{"compound": "an extra Zr atom in amorphous Ta36Si14N50", "system": "relaxed from the largest voids, mean over sites", "method": "r²SCAN", "remark": "a learned potential made the glass", "QB(Zr) at the TS of the lowest-Ea hop [e]": 1.97, "V_Bader(Zr) at the lowest-barrier saddle point [Å3]": 13.1, "magnetic moment of Zr at the easiest hop's saddle [Bohr magnetons]": 0.0, "closest-atom distance from Zr at the transition state of the lowest-barrier diffusion hop [Å]": 2.09}
{"compound": "Sr3Au2", "space_group": "R-3", "system": "r2SCAN structure", "method": "LAK + Boltzmann transport with a constant relaxation time", "remark": "the same calculation in r2SCAN missed its lab check on Hall coefficients for a constant mean free path; the mean Hall coefficient's sign depends on the scattering that is assumed", "ordinary Hall coefficient for B ∥ a and ωcτ ≪ 1 at 295 K (RH < 0 for electrons) [×10⁻¹⁰ m³/C]": -5.62, "normal Hall coefficient at 295 K in a weak magnetic field parallel to c (negative for n-type conduction) [×10⁻¹⁰ m³/C]": -1.03, "direction-averaged ordinary low-field Hall coefficient RH at 295 K (negative for electrons) [×10⁻¹⁰ m³/C]": -4.09}
{"compound": "one Ta atom on free-standing monolayer 1H-MoS2 with two neighbouring empty S columns", "system": "where it lands", "method": "r²SCAN+rVV10", "electrons lost by Ta according to Bader charge analysis [e]": 0.93, "Hirshfeld spin moment of Ta [Bohr magnetons]": 0.02, "spin moment of the whole cell (N↑ − N↓) [Bohr magnetons]": 1, "shortest Ta-Mo distance [Å]": 2.50, "shortest Ta-S distance [Å]": 2.58}
{"compound": "OH/NH-covered β-Si3N4(0001), with 6.0 OH nm⁻² and 6.0 NH nm⁻²", "system": "reaction O-H* + Hf(NMe2)4 → O-Hf(NMe2)3* + HNMe2 (Hf(NMe2)4 = tetrakis(dimethylamido)hafnium) at a full inhibitor layer of (dimethylamino)trimethylsilane (bound by SiMe3(NMe2) + H* → SiC3H9* + C2H7N; 2.0 per nm²), at a gas pressure of 10 Pa, in a 1.50 nm² simulation cell", "method": "transition-state theory on rev-vdW-DF2//r²SCAN+rVV10", "remark": "not checked against measurements; from a constrained structure, not a true saddle; the slab has a lower form; with estimated vibrations", "Arrhenius Ea of the reaction from the adsorbed state at 250 °C [eV]": 1.34, "log10 k_fwd (k_fwd in s⁻¹, adsorbed reactant) at 250 °C": -0.5, "log kb (base 10, backward reaction, s⁻¹) at 250 °C": 12.1, "decadic logarithm of the reaction probability per incident molecule at 250 °C": -16.3}
{"compound": "the reaction CH2NH2* → CH2* + NH2* on Al/Co-terminated CoAl(110)", "method": "harmonic transition-state theory on r²SCAN+rVV10//rev-vdW-DF2", "remark": "the same calculation in rev-vdW-DF2 missed its lab check on barriers; the slab's lower magnetic state isn't used", "log10 kf(200 °C) in s⁻¹": 7.0, "log10 kf(300 °C) in s⁻¹": 8.2, "log10 kf(400 °C) in s⁻¹": 9.1, "log10 of the reverse rate coefficient in s⁻¹ per surface site at 300 °C, for unit coverages of the reacting species": 2.1}
{"compound": "α-cristobalite SiO2(101) surface with 4.9 single silanol groups per nm²", "system": "surface O atom (bonded to Si, and to Hf of the adsorbate; 0.4 Å below the adsorbate-free surface's top heavy atom) beside the adsorbed product of the step O-Hf(NEt2)3* + H → O-Hf(NEt2)2(NEtCHMe)* + H2 (earlier: Hf(NEt2)4 binds at O-H and loses NEt2 as HNEt2), adsorbate coverage of 0.61 per nm²", "method": "PBEsol ΔSCF on r²SCAN+rVV10 geometries", "remark": "its lab check passed, but had no case like this; the product may have lower forms", "BE(O 1s) relative to E_vac of the surface prior to adsorption (single-line experimental calibration) [eV]": 536.33, "O 1s binding energy shift relative to the substrate peak [eV]": -1.61}
{"compound": "silicon", "system": "vacancy–germanium defect pair (VSi–GeSi), net magnetization 1 μB (q = +1), 0 μB (q = 0)", "method": "HSE06", "remark": "the spin is unsure; a lower electronic state was found; such barriers missed their lab check, and real ones can be far lower", "Eb,p (classical, CC diagram, q = 0 before capture) [eV]": 0.03}
{"compound": "non-crystalline In-Ga oxide of metal composition In:Ga = 3:1", "system": "O atom (bonded to 2 In and 1 Ga; 3.45 Å from the defect) at an O vacancy (charge 0; the missing O was bonded to 2 In and 1 Ga; nearest metals Ga at 1.6 Å, In at 2.0 Å, In at 2.2 Å, Ga at 3.0 Å and In at 3.5 Å)", "method": "r²SCAN", "remark": "such values missed their lab check; a learned potential made the glass", "C_Q(¹⁷O) [MHz]": 6.11, "quadrupolar asymmetry": 0.30}
{"compound": "the gas-phase dissociation SiMe2(tBu) → SiMe(tBu) + CH3", "method": "r²SCAN-D4//ωB97X-D3(BJ)", "remark": "not checked against measurements", "bond dissociation energy D_0 [eV]": 2.84}
{"compound": "Al2O3 on cation-terminated In0.5Ga0.5As(001)", "system": "O atom (bonded to 3 Al at 1.72 to 1.86 Å; 1.7 Å into the amorphous Al2O3 from the interface) in a stack", "method": "HSE06", "remark": "one small model of the interface; the alloy is an ordered stand-in", "O IAO charge (ground state) [e]": -0.92}
{"compound": "InGaZnO4 with an amorphous structure", "system": "O atom (bonded to 2 Ga and 1 Zn; 2.92 Å from the defect) at an O vacancy holding one H (charge -1; as H on metal; the missing O was bonded to 1 Ga and 3 Zn; nearest metals Zn at 1.8 Å, Zn at 1.9 Å, Zn at 2.0 Å, Ga at 3.0 Å and In at 3.3 Å)", "method": "HSE06 on r²SCAN geometries", "remark": "such values missed their lab check; a learned potential made the glass; it may ionize in a larger cell; metals trap two of the electrons, and in HSE06 such forms are almost never as stable as charge +1; the sign means little, as η is near 1", "C_Q(¹⁷O) [MHz]": 4.95}
{"compound": "nitrogen transfer from adsorbed CH2N to the Si-terminated TiSi(210) surface (b < c < a setting) to form adsorbed CH2", "method": "rev-vdW-DF2", "remark": "this method missed its lab check", "activation energy (Ea) relative to the adsorbed reactant state [eV]": 1.56}
{"compound": "an isolated pair of neutral Mg atoms", "system": "lowest electronic state found, spin-unrestricted", "method": "scalar-relativistic r²SCAN", "expectation value of the S² operator with the atoms 0.1 Å apart": 0.00, "expectation value of the S² operator with the atoms 0.125 Å apart": 0.00, "expectation value of the S² operator with the atoms 0.15 Å apart": 0.00, "expectation value of the S² operator with the atoms 0.2 Å apart": 0.00, "expectation value of the S² operator with the atoms 0.25 Å apart": 0.00, "expectation value of the S² operator with the atoms 0.3 Å apart": 0.00}
{"compound": "the gas-phase dissociation SiMeCl3⁺ → SiMeCl2⁺ + Cl", "method": "ωB97M-V//ωB97X-D3(BJ)", "remark": "not checked against measurements", "dissociation energy at 0 K [eV]": 1.27}
{"compound": "reaction RuCp2* → Ru(cyclo[CCHCHCHCH])(Cp)* + H* on Ru(0001) precovered with 7.5 H per nm²", "system": "1.59 nm² of surface per periodic cell", "method": "optB88-vdW//rev-vdW-DF2", "remark": "the same calculation in rev-vdW-DF2 missed its lab check on clean surfaces' barriers; any barrier to entering the layer is left out", "ETS − E(gas-phase reactant) [eV]": -0.76}
{"compound": "gallium nitride", "system": "gallium-on-nitrogen antisite (GaN), net magnetization 0 μB (q = +4), 1 μB (q = +3)", "method": "DD-r²SCAN", "remark": "one charge is never the lowest (negative U); from an extrapolated curve; such barriers missed their lab check, and real ones can be far lower", "classical thermal barrier for electron capture from the 1D configuration-coordinate model, starting charge state +4 [eV]": 1.22}
{"compound": "isolated neutral Si–Rh diatomic system", "system": "classical trajectories on the repulsive branch of the lowest potential curve found, at the stated c.m. energy", "method": "scalar-relativistic LDA", "remark": "not checked against measurements", "transport cross-section σtr at E = 100 eV [Å²]": 3.52, "transport cross-section σtr at E = 300 eV [Å²]": 2.23, "transport cross-section σtr at E = 1000 eV [Å²]": 1.13, "transport cross-section σtr at E = 3000 eV [Å²]": 0.544}
{"compound": "bare Mo(110)", "system": "MoCl5 adsorbed on a full inhibitor layer of hexanethiol (bound by HexSH → C6H13* + S* + ½ H2; 2.6 per nm²), 1.54 nm² cell", "method": "rev-vdW-DF2//r²SCAN+rVV10", "remark": "not checked against measurements; the adsorbed precursor is ionized, so this holds only at about one per cell", "E_ads of the molecule (negative = bound) [eV]": -1.59}
{"compound": "wurtzite-type GaN with magnesium substituted on 8.33% and niobium on 4.17% of the cation sites", "system": "stress-free, Ga42Mg4Nb2N48 SQS supercell, one configuration", "method": "HSE06 on r²SCAN+rVV10 geometries", "remark": "this method missed its lab check", "calculated band gap Eg (counting any defect levels) [eV]": 3.19}
{"compound": "Ti2N", "space_group": "P42/mnm", "system": "neutral N vacancy, removed N referred to the pure element", "method": "r²SCAN+rVV10 on rescaled r²SCAN geometries", "remark": "not checked against measurements", "defect formation enthalpy ΔHf [eV]": 4.68}
{"compound": "the gas-phase dissociative electron attachment e⁻ + MoCp(CO)2 → Mo(CO)2 + Cp⁻", "method": "r²SCAN-D4//ωB97X-D3(BJ)", "remark": "not checked against measurements; a ground state's spin is unsure", "thermochemical threshold at 0 K [eV]": 2.52}
{"compound": "a-InGaZnO (In:Ga:Zn = 10:1:1) with one O atom replaced by N", "system": "O site originally coordinated by two Ga (1.84, 1.86 Å) and one Zn (1.94 Å), Fermi level at the CBM, referenced to ½N2 and ½O2", "method": "HISS", "remark": "a learned potential made the glass; not checked against measurements, and a related check on crystals missed; a single hole may be bound too weakly; one site in one model; includes a lasting rearrangement of the glass", "defect formation energy, q = 0 [eV]": 4.25}
{"compound": "exit-channel complex of the gas-phase WF6 + HOSiH2OSiH2OH → W(OSiH2OSiH2OH)F5 + HF reaction", "system": "singlet; path: proton relay through the neighboring OH; second reactant: a molecular model of a pair of neighbouring silanols; surface modeled: silica", "method": "ωB97X-D3(BJ)", "S − S(separated reactants) at 298 K and 1 bar [J/(mol K)]": -155.7, "net charge of the first reactant fragment from Hirshfeld population analysis [e]": -0.16}
{"compound": "short-circuited NiSi2(111)/wz-Al0.67Sc0.33N(0001)/NiSi2(111) heterostructure with each electrode terminated by its Si plane", "system": "8 cation planes thick, ordered alloy with zigzag chains of the rarer cation, fluorite-type NiSi2 strained to fit the film, abrupt single-domain model", "method": "r²SCAN+rVV10", "remark": "not checked against measurements", "zero-field surface-normal polarization of the local structure at mid-thickness (layered hexagonal P6₃/mmc phase taken as P = 0) [μC/cm²]": 106.8, "electric displacement D at the film center [μC/cm²]": 107.1, "relative change in out-of-plane lattice spacing from bulk to film center at the same in-plane lattice [%]": 0.2, "bulk value of the average out-of-plane cation–anion polar shift [Å]": 0.50}
{"compound": "interstitial C at the asymmetric 52.2° grain boundary (3 -4 0)/(2 -11 10) (Σ75) in fcc Rh", "system": "site ranked 3 of 141 from the most stable by a learned potential, 0.92 solute atoms per nm²", "method": "PBEsol", "remark": "not checked against measurements", "binding energy relative to the solute's most stable bulk Rh site, negative when bound [eV]": -0.79}
{"compound": "reaction SiN(C(CH3)(NCH3))(CH3)* → Me-amd* + Si* on Co/Si-terminated CoSi(100)", "system": "Me-amd: N,N'-dimethylacetamidinate", "method": "harmonic transition-state theory on optB88-vdW//rev-vdW-DF2", "remark": "the same calculation in rev-vdW-DF2 missed its lab check on barriers; no saddle, as the path falls straight to the products", "log10 kf(200 °C) in s⁻¹": 12.3, "log10 kf(300 °C) in s⁻¹": 12.5, "log10 kf(400 °C) in s⁻¹": 12.6, "log10 of the reverse rate coefficient in s⁻¹ per surface site at 300 °C, for unit coverages of the reacting species": 6.9}
{"compound": "fluorinated rutile SnO2(110) slab with 9.3 surface F per nm²", "system": "reaction Sn* + F* + Hhfac(g) → Sn(hfac)* + HF(g) at a top Sn atom (originally bonded to 5 O and 1 F), simulation cell with a 1.29 nm² cross-section parallel to the surface", "method": "RPBE//r²SCAN+rVV10", "remark": "not checked against measurements; sensitive to the slab's thickness", "reaction energy of the ligand uptake step [eV]": 1.44}
{"compound": "bare W(110)", "system": "ordered monolayer of the thiol C11H22S (R-SH → RS* + ½ H2, R = undec-10-enyl)", "method": "r²SCAN+rVV10 on rev-vdW-DF2 geometries", "remark": "not checked against measurements; a small difference, which magnifies errors", "differential reaction energy per molecule from 3.54 to 4.04 molecules/nm² (negative = favorable) [eV]": -2.9, "differential reaction energy per molecule from 4.04 to 4.72 molecules/nm² (negative = favorable) [eV]": -3.7}
{"compound": "perovskite SrTiO3", "system": "(110) film clamped to the lattice of BaSnO3, space group Cc, pseudocubic axes a ≤ b", "method": "PBEsol", "remark": "the same calculation in r2SCAN+rVV10 missed its lab check; the cell is polar, so this may be a frozen ferroelectric's response; r2SCAN+rVV10 missed a lab check of how strain shifts anatase's soft mode; omits the quantum motion that keeps real SrTiO3 non-polar", "soft-mode wavenumber along a [cm⁻¹]": 94, "soft-mode frequency (E ∥ b) [cm⁻¹]": 94, "frequency of the c-polarised soft phonon [cm⁻¹]": 94, "relative weight of the soft mode in the phonon part of the permittivity (E ∥ a)": 0.26, "b-axis soft-mode contribution normalized to the b-axis ionic dielectric constant": 0.26, "fraction of the c-axis ionic permittivity due to the soft mode": 0.40}
{"compound": "Ni(cyclo[CCHCHCHCH])(NO) adsorbed on Si-terminated NiSi2(111)", "method": "optB88-vdW//rev-vdW-DF2", "remark": "the same calculation in rev-vdW-DF2 missed its lab check", "formation energy w.r.t. Ni(s) + CH4(g) + NH3(g) + H2O(g) + H2(g) [eV]": 7.44}
{"compound": "the reaction CH2NCH2* → CH2N* + CH2* on Si-terminated tetragonal WSi2(112)", "method": "optB88-vdW//rev-vdW-DF2", "remark": "the same calculation in rev-vdW-DF2 missed its lab check; the surface itself rearranges", "activation energy (Ea) relative to the adsorbed reactant state [eV]": 1.72}
{"compound": "second transition state in the aqueous cleavage of the Si-O bond of Si(OH)2-O in the ring Si(OH)2O(Si(OH)2O)2 (a cluster model of strained SiO2) by OH⁻", "system": "3 further explicit waters, etchant at 1 mol/L, associative path; at this point: Si-O breaks", "method": "ωB97M-V/SMD//B3LYP-D4", "Wiberg bond index of the Si–O bond to the leaving group": 0.28, "IAO partial charge of the central Si [e]": 1.89, "q_IAO(leaving O) [e]": -1.05}